Calculated properties

Task: estimate the r2SCAN meta-GGA result for orthorhombic ordered Hf2Te0.25Se0.25S0.5 in Imm2.
Answer: average distance d$_{avg}$ from Te to the 6 nearest atoms 2.860 Å

Q: What does HSE06 hybrid DFT give for NaSr$_2$AcTe$_2$Se$_2$ in #10?
A: The average distance d$_{avg}$ from Te to the 6 nearest atoms is 3.232 Å and the average distance d$_{avg}$ from Se to the 6 nearest atoms is 3.233 Å.

Q: What does r2SCAN meta-GGA give for MgPb$_2$SnTe$_4$ in #10?
A: The average distance d$_{avg}$ from Te to the 6 nearest atoms is 3.182 Å.

Task: estimate the r2SCAN meta-GGA result for Sr$_6$Te$_5$Se in #12.
Answer: average distance d$_{avg}$ from Te to the 6 nearest atoms 3.338 Å

Q: What does r2SCAN meta-GGA give for Pb$_2$Sn$_2$Se$_2$TeS in #8?
A: The average distance d$_{avg}$ from Te to the 6 nearest atoms is 3.196 Å and the average distance d$_{avg}$ from S to the 6 nearest atoms is 3.001 Å.

Task: estimate the r2SCAN meta-GGA result for Rb2LaBiTe4 in P2/m.
Answer: average distance d$_{avg}$ from Te to the 6 nearest atoms 3.453 Å

Q: What does HSE06 hybrid DFT give for Pb4Se2TeS in Cm?
A: The average distance d$_{avg}$ from Te to the 6 nearest atoms is 3.206 Å and the average distance d$_{avg}$ from S to the 6 nearest atoms is 3.023 Å.

Task: estimate the r2SCAN meta-GGA result for Ca$_2$Ge$_2$TeSe$_3$ in #6.
Answer: average distance d$_{avg}$ from Te to the 6 nearest atoms 3.048 Å and average distance d$_{avg}$ from Se to the 6 nearest atoms 2.955 Å

Q: What does r2SCAN meta-GGA give for Ba2SrPbTe4 in P2/m?
A: The average distance d$_{avg}$ from Te to the 6 nearest atoms is 3.425 Å.

Q: What does r2SCAN meta-GGA give for Te$_3$SeO$_{12}$ in #3?
A: The average distance d$_{avg}$ from Te to the 6 nearest atoms is 1.939 Å and the average distance d$_{avg}$ from Se to the 6 nearest atoms is 1.816 Å.

Task: estimate the HSE06 hybrid DFT result for SrCa2Te2Se in C2/m.
Answer: average distance d$_{avg}$ from Te to the 6 nearest atoms 3.199 Å and average distance d$_{avg}$ from Se to the 6 nearest atoms 3.126 Å

Q: What does r2SCAN meta-GGA give for MgPb$_2$SnTe$_3$S in #6?
A: The average distance d$_{avg}$ from Te to the 6 nearest atoms is 3.245 Å and the average distance d$_{avg}$ from S to the 6 nearest atoms is 3.012 Å.